With GGA-PBEsol, we obtain for ScGaAlN3 (Imm2) (-3% biaxial strain in the (001) plane) a calculated minimum direct band gap of 1.532 eV.
With HSE, we obtain for InAl2NAs2 (Imm2) (remark: doubtful: it includes the strain energy of another functional's geometry) an E_form of -0.53 eV per atom.